{"formula": "Ba₇Bi₃O₂", "sg": "No. 139", "case": "Sn_Bi center (9-fold site), site fraction 1/6", "xc": "HSE06 hybrid DFT", "density of states within about 0.4 eV of the Fermi level [states/eV per atom]": 0.293}
{"formula": "Mo₅W₂", "sg": "No. 139", "case": "V_Mo (q = 0) center (next to 8 W), 35 atoms per supercell", "xc": "r2SCAN+SOC", "density of states within about 0.4 eV of the Fermi level [states/eV per atom]": 0.549}
{"formula": "Nb8C3N5", "sg": "Amm2", "xc": "r2SCAN meta-GGA", "density of states within about 0.4 eV of the Fermi level [states/eV per atom]": 0.429}
{"formula": "CuGaZr", "sg": "No. 216", "case": "V_Zr (q = 0) center, 48 atoms per supercell", "xc": "HSE06 hybrid DFT", "density of states within about 0.4 eV of the Fermi level [states/eV per atom]": 0.368}
{"formula": "Al₂Co₃Ti", "sg": "No. 65", "xc": "r2SCAN meta-GGA", "density of states within about 0.4 eV of the Fermi level [states/eV per atom]": 0.382, "spin polarisation near the Fermi level [%]": 50.91, "largest spin moment on one atom [μB]": 0.708}
{"formula": "AlCu₁₄Sn", "sg": "No. 38", "case": "V_Cu (q = 0) center (site 7 of 7), 48 atoms per supercell", "xc": "vdW-DF2", "density of states within about 0.4 eV of the Fermi level [states/eV per atom]": 0.293}
{"formula": "TiIrGe", "sg": "P-62c", "case": "Ga substituting for Ge, 1 in 12", "xc": "r2SCAN meta-GGA", "remark": "doubtful: the average over energy may be far from the value at the Fermi level itself, and can even change the other way", "density of states within about 0.4 eV of the Fermi level [states/eV per atom]": 0.379}
{"formula": "Ir₂Ta₃Zr₃", "sg": "No. 155", "xc": "MS2", "density of states within about 0.4 eV of the Fermi level [states/eV per atom]": 0.809}
{"formula": "AlCa₂Ga₄Zn₃", "sg": "No. 115", "case": "V_Zn (q = 0) center (8-fold site), 30 atoms per supercell", "xc": "r2SCAN meta-GGA", "density of states within about 0.4 eV of the Fermi level [states/eV per atom]": 0.312}
{"formula": "CrPt₃Si₄Y₂", "sg": "No. 115", "case": "Y_Pt (q = 0) center (4-fold site), 30 atoms per supercell", "xc": "GGA-PBEsol", "density of states within about 0.4 eV of the Fermi level [states/eV per atom]": 0.451, "spin polarisation near the Fermi level [%]": -7.92, "net spin moment of the cell [μB]": 8.156, "largest spin moment on one atom [μB]": 2.389}
{"formula": "AlAsC₂Nb₄", "sg": "No. 187", "case": "Al_As (q = 0) center, 32 atoms per supercell", "xc": "HISS", "density of states within about 0.4 eV of the Fermi level [states/eV per atom]": 0.267}
{"formula": "ScTiO", "sg": "P4/nmm", "case": "Sn substituting for Ti, 1 in 8", "xc": "GGA-PBEsol", "density of states within about 0.4 eV of the Fermi level [states/eV per atom]": 0.703}